{"formula": "orthorhombic Rb₂BeHfSe₄", "sg": "Fddd", "xc": "HSE06 hybrid DFT", "calculated band gap [eV]": 3.31}
{"formula": "Mn2O3F", "sg": "Amm2", "xc": "HSE06 hybrid DFT", "calculated band gap [eV]": 1.71}